[r²SCAN with HSE06 band edges] Ho/ZnTe(110) (remark: this method failed a lab check: a barrier's change between two contacts on one III–V crystal; this method failed a lab check: a barrier's change between two nitrides or other such compounds on Si or Ge; 4f levels left out): n-type Schottky barrier = 0.48 eV, p-type Schottky barrier = 1.48 eV
[r²SCAN+rVV10] cubic Th3P4(110) on top of cubic InP(110): work of separation W_sep = 1.38 J m⁻², minimum distance across the interface d_min = 2.15 Å, interfacial dipole shift = -0.38 eV
[r2SCAN meta-GGA] amorphous Be0.6Ta0.4O1.6/4H-SiC insulator-semiconductor interface (remark: a learned potential made the glass): insulator density = 5.377 g/cm³, optical permittivity of the dielectric = 3.354
[r²SCAN with HSE06 band edges] Hf2Si/Si(111), with As segregated at the interface (remark: this method failed its lab check): n-type Schottky barrier = 0.39 eV, p-type Schottky barrier = 0.73 eV
[r2SCAN meta-GGA] NbSc on amorphous SiO2 (remark: a learned potential made the glass): Φm,eff = 3.393 eV, metal work function after separation from the dielectric = 3.032 eV, unrelaxed work of adhesion = 3.693 J m⁻²
[r2SCAN meta-GGA] Sr on β-Ga2O3(-201): interfacial energy = -5.27 J m⁻²
[a dielectric-dependent hybrid + SOC] β-Al0.25In0.5Ga1.25O3/β-Al0.75In0.25GaO3 on β-Ga2O3(010) (remark: this method failed a lab check: barrier for holes): barrier height for holes going from β-Al0.25In0.5Ga1.25O3 to β-Al0.75In0.25GaO3 = 0.139 eV
[r²SCAN+rVV10] cubic PrB6(111) on top of B2 TbZn(111): work of separation W_sep = 2.01 J m⁻², minimum distance across the interface d_min = 2.26 Å, contact potential difference Φ(PrB6) − Φ(TbZn) = 0.24 eV
[r²SCAN+rVV10 with HSE06 band edges] hexagonal MoTe2(0001) on a rhombohedral La4Ti3O12(0001) substrate: barrier height for holes going from MoTe2 to La4Ti3O12 = 1.22 eV, barrier height for electrons going from La4Ti3O12 to MoTe2 = -2.06 eV
[r²SCAN+rVV10] HfO2(011) (Pbca) on top of tetragonal TiAl(101) (remark: this method missed its lab check): bulk static εr of the film material along the surface normal = 19.6, optical dielectric constant of the film's bulk crystal along the film normal = 4.79
[r²SCAN+rVV10] 1T-PtTe2(0001) on top of orthorhombic MgB7(001): minimum distance across the interface d_min = 2.27 Å, interfacial dipole shift = 0.60 eV
[r²SCAN+rVV10] cubic LaSn3(110) on top of double perovskite Ca3WO6(10-1): minimum distance across the interface d_min = 2.16 Å, interfacial dipole shift = 0.28 eV
[r²SCAN+rVV10] Pd(001)/PbF2(111) (fluorite structure) interface (remark: this method failed a lab check: a work of adhesion's change between two substrates): work of separation W_sep = 0.89 J m⁻², work of adhesion (limited to the metal's work of cohesion) = 0.89 J m⁻², wetting angle θ = 125 °
[r²SCAN+rVV10] Bi(0001)/Al-terminated V2AlC(0001) (211 MAX structure) interface: work of separation W_sep = 0.79 J m⁻², wetting angle θ = 0 °, interlayer distance at the interface = 2.62 Å
[r²SCAN+rVV10 with HSE06 band edges] P63/mmc Ti2AlN(0001) on C2/c ZnSiO3(100) (remark: this method failed a lab check: a barrier's change between two metals on one substrate): n-type Schottky barrier = 0.52 eV, p-type Schottky barrier = 5.03 eV
[r²SCAN+rVV10] hexagonal SrAgP(10-12) on top of tetragonal Ca4As2O(001): work of separation W_sep = 1.01 J m⁻², minimum distance across the interface d_min = 2.65 Å, interfacial dipole shift = 0.83 eV
[HSE06 hybrid DFT] Se in place of Ge or Si at the interface of PtSi(110) on Si0.5Ge0.5(111), 1.25×10¹⁴ per cm² (remark: the Fermi level reaches a band edge; an idealized interface; the same calculation in r2SCAN failed its lab check): electron Schottky barrier height = 0.76 eV, ΦBp = 0.16 eV
[r²SCAN+rVV10 with HSE06 band edges] rhombohedral AlF3(10-11) on a hexagonal MoSe2(0001) substrate: barrier height for holes going from AlF3 to MoSe2 = -8.43 eV, barrier height for electrons going from MoSe2 to AlF3 = 0.91 eV
[r²SCAN with HSE06 band edges] VSb2/GaN(000-1) (remark: this method failed its lab check): n-type Schottky barrier = 0.50 eV, p-type Schottky barrier = 2.65 eV
[a dielectric-dependent hybrid + SOC] BaTiO3–BaSn0.25Ti0.75O3 heterointerface, (001) orientation, at the in-plane lattice constant of BaTiO3 (remark: this method failed a lab check: barrier for electrons): barrier height for electrons going from BaTiO3 to BaSn0.25Ti0.75O3 = -0.114 eV
[r²SCAN+rVV10] fcc Ni(111) on top of cubic ZnSe2(110) (remark: this method failed a lab check: work of separation): work of separation W_sep = 2.11 J m⁻²
[r²SCAN+rVV10 with HSE06 band edges] Pm-3m TiRu(111) on P-3m1 SrMg2Bi2(0001) (remark: this method failed a lab check: a barrier's change between two metals on one substrate): n-type Schottky barrier = 0.46 eV
[dielectric-dependent PBE0] amorphous Si0.9La0.1O1.67N0.19/4H-SiC insulator-semiconductor interface (remark: a learned potential made the glass): calculated energy gap of the insulator = 7.506 eV
[r²SCAN+rVV10 with HSE06 band edges] cubic MnO(100) on a tetragonal Cu2HgSiTe4(001) substrate: barrier height for holes going from MnO to Cu2HgSiTe4 = -0.91 eV, barrier height for electrons going from Cu2HgSiTe4 to MnO = 1.40 eV
[r²SCAN+rVV10] tetragonal Pd4S(100) on top of orthorhombic Sb2S3(100): minimum distance across the interface d_min = 2.22 Å, interfacial dipole shift = 0.03 eV
[a dielectric-dependent hybrid + SOC] β-Al0.75Ga1.25O3–β-Al0.25Ga1.75O3 heterointerface, (010) orientation, at the in-plane lattice constant of β-Al0.25Ga1.75O3 (remark: this method failed a lab check: barrier for holes): barrier height for holes going from β-Al0.75Ga1.25O3 to β-Al0.25Ga1.75O3 = -0.004 eV
[r2SCAN meta-GGA] BePt on amorphous ZrO2 (remark: a learned potential made the glass; this method failed a lab check: effective work function on HfO₂): Φm,eff = 4.153 eV
[HSE06 + SOC] ZnS0.625Se0.1875Te0.1875–ZnS0.1875Se0.8125 heterointerface, (001) orientation, at the in-plane lattice constant of GaAs: barrier height for electrons going from ZnS0.625Se0.1875Te0.1875 to ZnS0.1875Se0.8125 = -0.089 eV, barrier height for holes going from ZnS0.625Se0.1875Te0.1875 to ZnS0.1875Se0.8125 = 0.133 eV, calculated energy gap of ZnS0.625Se0.1875Te0.1875 = 2.354 eV, calculated energy gap of ZnS0.1875Se0.8125 = 2.399 eV
[r²SCAN+rVV10] cubic YIr2(100) on top of cubic ZrN(100): work of separation W_sep = 2.74 J m⁻², minimum distance across the interface d_min = 2.11 Å, contact potential difference Φ(YIr2) − Φ(ZrN) = 2.73 eV
[dielectric-dependent PBE0] amorphous Y0.7Al0.3O1.29N0.14/4H-SiC insulator-semiconductor interface (remark: a learned potential made the glass): calculated energy gap of the insulator = 5.082 eV
[HSE06 + SOC] InP–In0.625Al0.375As0.4375P0.5625 heterointerface, (110) orientation, at the in-plane lattice constant of InP: barrier height for electrons going from InP to In0.625Al0.375As0.4375P0.5625 = 0.228 eV, barrier height for holes going from InP to In0.625Al0.375As0.4375P0.5625 = -0.084 eV, calculated energy gap of InP = 1.384 eV, calculated energy gap of In0.625Al0.375As0.4375P0.5625 = 1.528 eV
[r2SCAN meta-GGA] substitutional La on the Ti site at the TiSi(010)/Si(110) interface, 1.59×10¹⁴ per cm² (remark: a lone dopant may differ; an idealized interface; this method failed its lab check): electron Schottky barrier height shift, doped minus undoped = -0.15 eV